DFT results

Q: What does HSE06 give for a (11-20) film of SrAlSiH (about 8 Å thick, with F for the outermost H)?
A: The computed E$_{gap}$ is 1.29 eV.

Task: estimate the PBEsol result for a substitutional P impurity at the N site (site 3 of 5) in C$_{2}$Hf$_{3}$N$_{5}$Nb$_{4}$ [P1] (1 out of 10).
Answer: electronic DOS in a window of about ±0.4 eV centered on the Fermi energy 0.324 states/eV per atom

Q: What does r²SCAN give for a substitutional Pd impurity at the Pt site in PtV$_{7}$ [Im$\bar{3}$m] (1 out of 4)?
A: The energy of substitution is 1.49 eV.

Task: estimate the r²SCAN result for a (110)-oriented surface of InPd$_{2}$Zn [Fm$\bar{3}$m] (film 11.1 angstroms in thickness).
Answer: work function Φ 4.59 eV

Q: What does HSE06 give for Ga7AlSb8 [Cm]?
A: The computed largest spacing between adjacent energy levels near the Fermi level is 0.846 eV and the computed ε(lowest unoccupied) − ε(highest occupied) is 0.846 eV.

Q: What does r²SCAN give for a substitutional Si impurity at the Zn site in zinc molybdate [P2/c] (1 out of 4) (remark: doubtful: two programs disagree under PBEsol)?
A: The largest local spin magnetic moment μ$_{spin}$ is 0.504 μB.

Task: estimate the LDA result for a (100)-oriented surface of BeS$_{2}$Zn [Pna2$_{1}$] (film 12.4 angstroms in thickness).
Answer: valence band maximum below the vacuum level 6.40 eV

Task: estimate the r²SCAN result for Nb2CrFeRu2 [C2/m] (remark: doubtful: it includes the strain energy of another functional's geometry).
Answer: ΔE$_{f}$ -0.05 eV/atom

Q: What does PBEsol give for CuPt$_{9}$Sn$_{2}$ [P4/mmm]?
A: The electronic DOS in a window of about ±0.4 eV centered on the Fermi energy is 0.751 states/eV per atom.

Q: What does r2SCAN+SOC give for a substitutional La impurity at the vanadium site in A15 AuV$_{3}$ [Pm$\bar{3}$n] (1 out of 24)?
A: The energy of substitution is 2.70 eV.

Q: What does HSE06 give for a neutral Zr-site vacancy in Ga$_{3}$RuZr$_{2}$ [P6$_{3}$/mmc] (supercell of 36 atoms)?
A: The electronic DOS in a window of about ±0.4 eV centered on the Fermi energy is 0.412 states/eV per atom.

Task: estimate the HSE06 result for the (001) surface of BiInS3 [Pnma] (13.0 Å film).
Answer: valence band maximum below the vacuum level 6.49 eV

Task: estimate the PBEsol result for a neutral Ba-on-Ca antisite (next to 3 Ba, 6 Ca and 3 Sr) in BaCa$_{4}$Sr$_{2}$ [P3m1] (pure-element reservoirs, 28-atom supercell).
Answer: ΔE$_{f}$ -0.02 eV

Task: estimate the r²SCAN result for the (11-20) surface of V3AgS6 [R-3] (10.9 Å film) (remark: doubtful: the cells may differ in a second way, such as a distortion that only some of them made, so their differences needn't come from the stated change).
Answer: electronic DOS in a window of about ±0.2 eV centered on the Fermi energy 0.470 states/eV per atom

Q: What does SG4 give for the (11-20) surface of MgSn2As2 [R-3m] (8.1 Å film)?
A: The work function Φ is 4.38 eV.

Task: estimate the r²SCAN result for Ga substituting for Al (site 1 of 3) in LaScAl4 [Pmma] (1 in 16).
Answer: lattice constant a 5.480 Å, b 5.593 Å, unit-cell parameter c 7.876 Å, average nearest-neighbor distance at the 6-coordinate dopant site 2.731 Å and per-atom volume change ΔV/V$_{0}$ -0.269 %

Q: What does PBEsol give for a (001)-oriented surface of CdO$_{2}$Rb$_{2}$ [Pbcn] (film 12.6 angstroms in thickness)?
A: The valence band maximum below the vacuum level is 3.02 eV.

Task: estimate the optB88-vdW result for the (10-10) surface of ZrNb2CN2 [P-3m1] (5.5 Å film) (remark: doubtful: it includes the strain energy of another functional's geometry).
Answer: surface energy γ 2.68 J/m2

Task: estimate the r²SCAN result for a neutral Ta-site vacancy in Nb$_{6}$TaTi [Amm2] (pure-element reservoirs, 32-atom supercell).
Answer: ΔE$_{f}$ 2.51 eV

Q: What does HSE06 give for CdZn5Te6 [R3]?
A: The computed largest spacing between adjacent energy levels near the Fermi level is 2.012 eV and the computed ε(lowest unoccupied) − ε(highest occupied) is 2.012 eV.

Task: estimate the HSE06 result for Y3Au4Si4 [Immm].
Answer: ΔE$_{f}$ -0.79 eV/atom

Task: estimate the r²SCAN result for a neutral Ga-on-Al antisite in La5Ga4Al [P4/mmm] (40-atom cell, from the pure elements).
Answer: ΔE$_{f}$ -0.46 eV

Task: estimate the HSE06 result for a substitutional Zr impurity at the vanadium site in alpha-vanadium pentoxide (1 out of 8) (remark: doubtful: it relaxed to a cell whose proportions differ from the given one's by over 8%).
Answer: computed largest spacing between adjacent energy levels near the Fermi level 3.146 eV, computed ε(lowest unoccupied) − ε(highest occupied) 3.146 eV, net μ$_{spin}$ per cell 1 μB and largest local spin magnetic moment μ$_{spin}$ 0.843 μB
In the lab, undoped V2O5 (orthorhombic, Pmmn) shows an optical gap of 2.2 eV (single crystal, optical absorption edge).

Task: estimate the HSE12s result for Sb$_{2}$Sc$_{2}$YZr [I4mm].
Answer: electronic DOS in a window of about ±0.2 eV centered on the Fermi energy 0.664 states/eV per atom